Simulation summary

[LDA] indium aluminum phosphide InAl5P6 [P3m1]: effective mass of electrons = 0.39 mₑ
[HSE06] intermetallic Au4AgSn3 [Pmm2]: near-Fermi-level density of states (DOS, window half-width ≈ 0.2 eV) = 0.338 states/eV per atom
[r2SCAN] intermetallic WRuAl [P3112], at the lattice parameters of WCuAl: calculated energy gap = 0.0 eV
[GAM] NaICl2 [P63/mmc]: cell volume per atom = 33 Å³/atom
[PET-OMat-S (machine-learned potential)] intermetallic Ta2Cr [P4/nmm]: stiffness matrix element C44 = 29.80 GPa, polycrystalline Poisson's ratio ν (Hill average) = 0.417, vL (polycrystal) = 4.143 km/s, transverse acoustic velocity vT in polycrystalline form = 1.565 km/s, elastic-constant Debye temperature TD = 209.3 K
[r2SCAN] ZnWO4 [P2/c], +2.4% uniaxial strain along [001], other dimensions held: calculated minimum direct band gap = 3.316 eV
[PET-OMAD-S (machine-learned potential)] rhombohedral Al4C3 [R-3m], -1.2% uniaxial strain along [11-20]: directionally averaged lattice thermal conductivity κL at 300 K = 21.77 W m-1 K-1, κph(300 K) perpendicular to the c axis = 23.44 W m-1 K-1, lattice thermal conductivity κL along c at 300 K = 18.44 W m-1 K-1, average lattice thermal conductivity of the isotopically pure crystal at 300 K = 21.82 W m-1 K-1
[rVV10] titanium tin selenide Ti2SnSe6 [P-3m1], at the lattice parameters of Hf2SnSe6: lowest optical phonon frequency at Γ (imaginary shown as negative) = -37.20 1/cm
[r2SCAN+rVV10] barium chromium fluoride BaCrF6 [R-3m] (remark: doubtful: the run may have ended in a false, metastable or unconverged electronic or spin state): near-Fermi-level density of states (DOS, window half-width ≈ 0.2 eV) = 0.626 states/eV per atom
[OFR2] ordered Ta1.5Nb0.5WAg [Pmm2] (remark: doubtful: it includes the strain energy of another functional's geometry): formation enthalpy = 0.2 eV/atom
[BLYP] WC-type HfS [P-6m2]: near-Fermi-level density of states (DOS, window half-width ≈ 0.2 eV) = 0.076 states/eV per atom
[r2SCAN] gallium aluminum nitride GaAl2N3 [P-3m1], [0001]–[1-100] shear strain: +2.4%: average nearest-neighbour interatomic distance = 2.019 Å, shortest Al–neighbor distance in the first coordination shell = 2.010 Å, longest center-to-vertex distance in the Al coordination polyhedron = 2.048 Å